Q: What does r2SCAN+rVV10 give for a C atom (in C5HF6O2; bonded to H and 2 C) of reacted hexafluoroacetylacetone (enol) (split into C5HF6O2 (on Hf) and H (on O)) on hydroxylated monoclinic HfO2(-111), with 2.3 terminal OH, 2.3 bridging OH and 2.3 H2O per nm² (coverage 0.76 per nm²) (remark: other products may be lower)?
A: The internuclear distance of the carbon-hydrogen bond is 1.08 Å, the smallest bond length d(C–C) is 1.39 Å, the largest bond length d(C–C) is 1.41 Å and the vertical position with respect to the top non-H surface atom prior to adsorption is 2.3 Å.

Task: estimate the HISS result for a Si dangling bond (backed by three Si, a centre of the Pb family) with B in place of the Si near the interface of SiO2 on Si0.75Ge0.25(110) coherently strained to Si (in the Si0.75Ge0.25, 0.8 Å away from interface 2) (remark: one site in one model; not checked against measurements).
Answer: passivation reaction energy (negative if exothermic) exchanging atoms with α-rhombohedral B and Si (Fermi level at mid-gap of Si0.75Ge0.25) 0.18 eV

Task: estimate the HSE06 ΔSCF on r2SCAN+rVV10 geometries result for a C atom (in a molecule with no bond to the surface; bonded to 3 H and Si; one of 3 alike) of intact adsorbed SiMe3(OEt) on surface-hydroxylated (0001) α-Al2O3 (areal density of bridging OH = 15.3 nm⁻²) (θ = 0.73 nm⁻²) (remark: its lab check passed, but had no case like this).
Answer: BE(C 1s) relative to E_vac of the surface prior to adsorption (single-line experimental calibration) 289.01 eV

Task: estimate the r2SCAN+rVV10 result for the etch step (*Ge)3Ge(NH2) + HF(g) → (*Ge)2GeF(NH2) + *GeH (HF breaking the Ge-Ge back bond) on Ge(111) terminated with one H per outermost Ge atom (simulation cell with a 1.25 nm² cross-section parallel to the surface).
Answer: new Ge–F bond length in the product 1.78 Å and new Ge–H bond length in the product 1.54 Å

Task: estimate the PBEsol on r2SCAN geometries result for Pd diffusing by the vacancy mechanism in molybdenum monocarbide (P-6m2) (Mo-substitutional, in a pair with V_Mo, rich limits at Δμi = 0 or zero vacancy formation energy, whichever is reached first, without other compounds) (remark: the same calculation in r2SCAN missed its lab check; diffusion in real samples may be far faster).
Answer: activation energy of diffusion with equilibrium vacancies, Mo-rich 8.95 eV and activation energy of diffusion with equilibrium vacancies, C-rich 8.50 eV

Q: What does r2SCAN+rVV10//rev-vdW-DF2 give for *N(CH3)3 → *CH3N(CH2)CH3 + *H on Ni2Al3(10-11) (Al-terminated) (remark: the same calculation in rev-vdW-DF2 missed its lab check)?
A: The transition-state energy relative to the adsorbed reactant is 1.29 eV and the transition-state energy referenced to the vapor-phase reactant is 0.09 eV.

Task: estimate the harmonic transition-state theory on optB88-vdW//rev-vdW-DF2 result for the reaction CH2CCH* → CH2* + CHC* on Al-terminated NiAl(100) (remark: the same calculation in rev-vdW-DF2 missed its lab check on barriers).
Answer: decadic logarithm of the forward rate coefficient in s⁻¹ at 200 °C -5.8, decadic logarithm of the forward rate coefficient in s⁻¹ at 300 °C -2.5, decadic logarithm of the forward rate coefficient in s⁻¹ at 400 °C -0.1 and base-10 logarithm of the per-site reverse rate constant in s⁻¹ at 300 °C and unit coverages -1.6

Q: What does DD-PBE0 on HSE06 geometries give for a Tc_Ti center in rutile (titanium(IV) oxide) (charge 0, spin 3/2, about D2h symmetry, nucleus: O with 2 Ti at 1.95 Å and 1 Tc at 2.00 Å, 2.0 Å from the atom with the most spin, mean of 2 alike)?
A: The Fermi contact hyperfine coupling a_iso of ¹⁷O is 1.82 MHz, the A_dip(¹⁷O) (A∥ = A_iso + 2A_dip) is 1.49 MHz, the ¹⁷O quadrupole coupling constant is -2.77 MHz and the atomic spin population (Voronoi partitioning) is 0.067 electrons.